Simulation summary

formula  case  functional  remark  net Bader charge on the adsorbate [e]  work function change on adsorption [eV]  highest harmonic wavenumber of the adsorbate [cm-1]
Rh(C2H4)_ad on the RhAl(110) facet terminated by both Al and Rh and already bearing AlCl at a surface density of 5.9 nm⁻²  surface cell area 1.01 nm²  rev-vdW-DF2  an adsorbed state may be short-lived  -1.82  -0.15  3130